| Formula | Space group | Functional | Remark | Computed band gap Eg [eV] | measured |
|---|---|---|---|---|---|
| Sr2AuSb | Fm-3m | HSE | - | 0.85 | - |
| Cd5TeS4 | I-4m2 | HSE | - | 1.38 | CdS0.8Te0.2 (alloy): optical gap 2.0 eV (film, direct allowed transition, Tauc plot) |
| ErNiGa4 | Cmcm | GGA-PBEsol | 4f levels left out | 0.00 | - |
| La2GdO3 | Immm | HSE | - | 0.00 | - |
| Ca2PF | R-3m | HSE | - | 1.96 | - |
| InCr(BO3)2 | R-3 | HSE | - | 5.03 | - |
| Rb2GeTeO6 | Fm-3m | r²SCAN | - | 0.00 | - |
| β-lithium gallium oxide | - | r²SCAN | - | 3.97 | band gap 5.2 eV |
| Ca2ZnAsN | P21/m | HSE06+D3 | - | 1.44 | - |
| AuCrSe2 | R-3m | HSE | - | 1.20 | - |
| CdBeSe2 | Pna21 | DD-r²SCANH with spin-orbit coupling | - | 3.21 | - |
| Ti3NbO8 | P2/m | r²SCAN+rVV10 | - | 0.00 | - |
| In2Ti2O7 | C2/m | DD-r²SCANH with spin-orbit coupling | - | 5.85 | - |
| Cu2TcBr6 | R-3 | HSE | - | 1.68 | - |
| AgCd2AlS4 | Cm | HSE | - | 1.84 | - |
| AgZn2InS4 | I-4 | HSE | - | 2.10 | Ag0.5In0.5ZnS2 (alloy): optical gap 1.95 eV (solid solution of ZnS and AgInS2) |